Computed values

[r2SCAN+SOC] Ti2HfCN2 (space group P-3m1), Zr substituting for Hf, 12.5% Zr: density of states within about 0.4 eV of the Fermi energy = 0.329 states/eV per atom
[r2SCAN] ZrTiCSe (space group P63mc), neutral Ti interstitial, 32-atom cell: density of states within about 0.4 eV of the Fermi energy = 0.371 states/eV per atom
[LDA] PdAg₁₅ (space group P-6m2, No. 187), neutral Ag vacancy defect (VAg) (site 1 of 5), 32 atoms/cell: density of states within about 0.4 eV of the Fermi energy = 0.302 states/eV per atom
[HSE06] YAu₆Al (space group C2/m, No. 12), neutral Al vacancy defect (VAl), 32 atoms/cell: density of states within about 0.4 eV of the Fermi energy = 0.283 states/eV per atom
[PBEsol] RbCuF₃ (space group P4/mbm, No. 127) (remark: doubtful: it relaxed to a cell whose proportions differ from the given one's by over 8%): density of states within about 0.4 eV of the Fermi energy = 0.298 states/eV per atom
[r2SCAN+SOC] V₆WGe (space group Pm-3, No. 200): density of states within about 0.4 eV of the Fermi energy = 0.861 states/eV per atom
[r2SCAN+SOC] Mg₂AuZn₃ (space group R-3m, No. 166), Mg-site Pb (PbMg), dopant: Pb, 12.5% (remark: doubtful): density of states within about 0.4 eV of the Fermi energy = 0.268 states/eV per atom
[HSE06] La₉In₃N₂ (space group P-3m1, No. 164), N-site S (SN), 1/4 substitution: density of states within about 0.4 eV of the Fermi energy = 0.596 states/eV per atom
[r2SCAN+rVV10+SOC] TaW3S5Se3 (space group P3m1), neutral W vacancy (site 1 of 3), 36-atom cell: density of states within about 0.4 eV of the Fermi energy = 0.318 states/eV per atom
[PBEsol] Co2As (space group P-62m): density of states within about 0.4 eV of the Fermi energy = 1.079 states/eV per atom, spin polarisation near the Fermi level = -56.46 %, maximum site-projected spin moment = 0.843 μ_B
[r2SCAN+SOC] TiIrCo₂ (space group P4/mmm, No. 123), Ti-site Hf (HfTi), 1/8 substitution: density of states within about 0.4 eV of the Fermi energy = 0.997 states/eV per atom
[LDA] YbAgGe (space group P-62m, No. 189): density of states within about 0.4 eV of the Fermi energy = 0.541 states/eV per atom
[PBEsol] Mg₂Ni₃In₃ (space group P6₃/mcm, No. 193), In-site Ge (GeIn), 1/12 substitution: density of states within about 0.4 eV of the Fermi energy = 0.373 states/eV per atom
[HSE06] TiMo4 (space group R-3m), Sc substituting for Ti, 1 in 7: density of states within about 0.4 eV of the Fermi energy = 0.472 states/eV per atom
[rev-vdW-DF2] CaRh₆As₄ (space group P-6m2, No. 187), neutral interstitial H (Hᵢ), 33 atoms/cell: density of states within about 0.4 eV of the Fermi energy = 0.476 states/eV per atom
[PBEsol] Co₅NiAg₂ (space group Cm, No. 8), Ag-site In (InAg) (next to 2 Ag and 11 Co), 1/6 substitution: density of states within about 0.4 eV of the Fermi energy = 1.071 states/eV per atom, spin polarisation near the Fermi level = -65.38 %, total spin moment ms of the cell = 25.9 μ_B, maximum site-projected spin moment = 1.700 μ_B
[r2SCAN+rVV10] B2 VRu (space group Pm-3m, No. 221), vanadium-site Mn (Mn_V), dopant: Mn, 12.5% (remark: doubtful: the cells may be in different spin or electronic states, so their differences needn't come from the stated change): density of states within about 0.4 eV of the Fermi energy = 0.915 states/eV per atom
[PBEsol] TaV₂Ru (space group F-43m, No. 216): density of states within about 0.4 eV of the Fermi energy = 0.744 states/eV per atom
[MVS] V₆IrGe (space group Pm-3, No. 200): density of states within about 0.4 eV of the Fermi energy = 0.934 states/eV per atom
[HSE12] ordered MoSe₀.₅Te₁.₅, neutral Te vacancy defect (VTe) (site 2 of 3) in a sheet, 36 atoms/cell: density of states within about 0.4 eV of the Fermi energy = 0.117 states/eV per atom
[PBEsol] FeGa5 (space group I4/mcm): density of states within about 0.4 eV of the Fermi energy = 0.599 states/eV per atom, spin polarisation near the Fermi level = -23.15 %, maximum site-projected spin moment = 0.648 μ_B
[PBEsol] hexagonal TaB₂: density of states within about 0.4 eV of the Fermi energy = 0.318 states/eV per atom
[HSEsol] Rh₂PdZn₉ (space group P4/mmm, No. 123), neutral Pd vacancy defect (VPd), 48 atoms/cell: density of states within about 0.4 eV of the Fermi energy = 0.288 states/eV per atom
[PBEsol] MgRh₃B (space group Pm-3m, No. 221), neutral B vacancy defect (VB), 35 atoms/cell: density of states within about 0.4 eV of the Fermi energy = 0.863 states/eV per atom